r2SCAN meta-GGA gives URh2Sn (I4/mmm) a volume of 18.7 Å3/atom.